DFT results

Q: What does r2SCAN give for Ti2AlC MAX phase?
A: The phonon cutoff energy is 85 meV.

Task: estimate the r2SCAN result for CuAuIn2S4 (#42).
Answer: powder d_eff 28.6 pm/V, maximum SHG coefficient d for parallel pump and harmonic polarizations 41.7 pm/V and nonlinear optical Miller delta δ_M 0.100 pm/V